Computed values

MoPt3 [Pm-3m, cubic] | r2SCAN | bulk modulus B0 267 GPa
Cs3FO4Te [I4/mcm, tetragonal] | SevenNet-0 (machine-learned potential) | bulk modulus B0 18 GPa
AgCo4Ni [P-6m2, hexagonal] | PBEsol | bulk modulus B0 200 GPa
Co2Ag3Cu2 [C2/m] | EAM (force field) | bulk modulus B0 127 GPa
B2 FeRh [Pm-3m, cubic] | PET-OMat-S (machine-learned potential) | bulk modulus B0 189 GPa
Cs3NbO4 [I-42m, tetragonal] | r2SCAN | bulk modulus B0 29 GPa
Ta2IrAl3 [P63/mmc] | MACE-MPA-0 (machine-learned potential) | bulk modulus B0 192 GPa
Hg3Mg3Se4Te2 [P3m1, trigonal] | PET-OMAD-S+D3(BJ) (machine-learned potential) | bulk modulus B0 47 GPa
Ca3HgO [Pm-3m] | HSE06 | bulk modulus B0 52 GPa
Na2Nb2Se3Te [P3m1] | r2SCAN | bulk modulus B0 63 GPa
Fe4Pt3Pd [Pmmm] | HSE06 | bulk modulus B0 187 GPa
BaCaHf2O6 [Fm-3m, cubic] | SevenNet-l3i5 (machine-learned potential) | bulk modulus B0 164 GPa
P2Pt5Y2 [P4/mmm, tetragonal] | PET-OMat-S (machine-learned potential) | bulk modulus B0 155 GPa
AsBIn2P2 [Cm, monoclinic] | r2SCAN | bulk modulus B0 80 GPa
Al3Cr4Nb [P4/mmm, tetragonal] | PBEsol | bulk modulus B0 144 GPa
AlGa3InSb5 [Cm, monoclinic] | PET-MAD-S 1.6 (machine-learned potential) | bulk modulus B0 47 GPa
NbU2 [P6/mmm, hexagonal] | PBEsol | bulk modulus B0 163 GPa
NiPt2W3 [P4/mmm, tetragonal] | PBEsol | bulk modulus B0 313 GPa
Na2SrSe2 [P-3m1] | PBEsol | bulk modulus B0 33 GPa
ordered Cd0.5Hg0.5Se [P4/mmm, tetragonal], keeping the CdHgS2 lattice | MACE-MPA-0 (machine-learned potential) | bulk modulus B0 108 GPa
Al2BaIn2SrTe8 [P422, tetragonal] | r2SCAN | bulk modulus B0 23 GPa
AlB4P3Sb2 [Imm2, orthorhombic] | PET-MAD-S 1.6 (machine-learned potential) | bulk modulus B0 122 GPa
C2SeSnTa4 [P-6m2, hexagonal] | SevenNet-0 (machine-learned potential) | bulk modulus B0 168 GPa
AsNa3Se3 [R3c, rhombohedral] | SevenNet-l3i5 (machine-learned potential) | bulk modulus B0 16 GPa